rVV10 predicts that GaIn2Se2Te in Cm, no. 8 has a V/N of 31.0 Å³ per atom.